DFT results

SnWO5 in Pmn21 by MACE-MPA-0 (machine-learned potential) (remark: without LO-TO splitting) -> maximum zone-center phonon frequency (no LO-TO splitting) 857 1/cm
GeSi11 in Pmm2 by optB88-vdW (remark: without LO-TO splitting) -> maximum zone-center phonon frequency (no LO-TO splitting) 502 1/cm
SrYGaO4 in I4mm by PBE (remark: without LO-TO splitting) -> maximum zone-center phonon frequency (no LO-TO splitting) 675 1/cm
InAlO3 in P63/mmc by PBEsol (remark: without LO-TO splitting) -> maximum zone-center phonon frequency (no LO-TO splitting) 758 1/cm
germanium monosulfide, two-dimensional structure, under an in-plane biaxial strain of +3% by rSCAN (remark: doubtful: it relaxed to a cell whose proportions differ from the given one's by over 8%; without LO-TO splitting) -> maximum zone-center phonon frequency (no LO-TO splitting) 364 1/cm
anti-Ruddlesden-Popper Sr4P2O by r2SCAN (remark: without LO-TO splitting) -> maximum zone-center phonon frequency (no LO-TO splitting) 385 1/cm
cubic perovskite strontium hafnate by PET-OMAD-S (machine-learned potential) (remark: without LO-TO splitting) -> maximum zone-center phonon frequency (no LO-TO splitting) 578 1/cm
W3VS8 in Pmm2 by GFN1-xTB (tight binding) (remark: without LO-TO splitting) -> maximum zone-center phonon frequency (no LO-TO splitting) 450 1/cm
C15 ScAl2, at 2.5 GPa by PET-OMAD-S (machine-learned potential) (remark: without LO-TO splitting) -> maximum zone-center phonon frequency (no LO-TO splitting) 490 1/cm
AuCuI2 in R3m by PBEsol (remark: without LO-TO splitting) -> maximum zone-center phonon frequency (no LO-TO splitting) 151 1/cm
AlBP2 in P-4m2 by r2SCAN (remark: without LO-TO splitting) -> maximum zone-center phonon frequency (no LO-TO splitting) 672 1/cm
Mo2SSe2Te in P3m1, at 8 GPa by PBE+D3(BJ) (remark: without LO-TO splitting) -> maximum zone-center phonon frequency (no LO-TO splitting) 445 1/cm
SrTl in Pm-3m, +1.2% (001) biaxial strain by PBE (remark: without LO-TO splitting) -> maximum zone-center phonon frequency (no LO-TO splitting) 84 1/cm
PbCd3Te4 in R3m by SevenNet-0 (machine-learned potential) (remark: without LO-TO splitting) -> maximum zone-center phonon frequency (no LO-TO splitting) 142 1/cm
LaTi2S4I in P4/mmm by SevenNet-l3i5 (machine-learned potential) (remark: without LO-TO splitting) -> maximum zone-center phonon frequency (no LO-TO splitting) 322 1/cm
In2Ga5N7 in I-4m2 by GFN1-xTB (tight binding) (remark: without LO-TO splitting) -> maximum zone-center phonon frequency (no LO-TO splitting) 490 1/cm